First-principles data

In2Al3NAs4 (R3m) / PET-MAD-S 1.6 (machine-learned potential) / formation enthalpy: -0.4 eV/atom
WMoSe3Te (P3m1) / PBE (remark: doubtful: it includes the strain energy of another functional's geometry) / formation enthalpy: -0.4 eV/atom
ordered W0.5Mo0.5O3 (Pmm2) / PBEsol / formation enthalpy: -2.1 eV/atom
ordered Si0.5Sn0.5 (P6_3mc) / PBE / formation enthalpy: 0.2 eV/atom
KLaTi2O6 (Pmm2) / r2SCAN / formation enthalpy: -3.4 eV/atom
ordered ZnS0.5Se0.25Te0.25 (Pmm2) / MACE-MPA-0 (machine-learned potential) / formation enthalpy: -0.7 eV/atom
ordered Ga0.5Al0.5As0.5Sb0.5 (R3m) / PBEsol (remark: doubtful: it includes the strain energy of another functional's geometry) / formation enthalpy: -0.2 eV/atom
cubic Mn3Ga (Fm-3m) / vdW-DF-C09 (remark: not the ground state; doubtful: it includes the strain energy of another functional's geometry) / formation enthalpy: 0.0 eV/atom
ScNbN2I2 (P-6m2) / rev-vdW-DF2 / formation enthalpy: -0.7 eV/atom
LaMnCoGe2 (I-4m2) / PET-OMat-S (machine-learned potential) (remark: not the ground state) / formation enthalpy: -0.5 eV/atom
NbSnS2Se2, sheet / rSCAN (remark: doubtful: it includes the strain energy of another functional's geometry) / formation enthalpy: -0.7 eV/atom
IrNi3GeSi3 (Pm) / LAK (remark: doubtful: it includes the strain energy of another functional's geometry) / formation enthalpy: -0.4 eV/atom
RuIr2NbO8 (Cmm2) / LAK (remark: doubtful: it includes the strain energy of another functional's geometry) / formation enthalpy: -1.7 eV/atom
Mn2SbBr (R3m) / r2SCAN+rVV10 (remark: doubtful: it includes the strain energy of another functional's geometry) / formation enthalpy: -0.2 eV/atom
La2Sc2InN5 (C2/m) / PET-OMat-S (machine-learned potential) / formation enthalpy: -1.2 eV/atom
Hf3W3Zn4 (Amm2) / PET-OMAD-S (machine-learned potential) / formation enthalpy: 0.1 eV/atom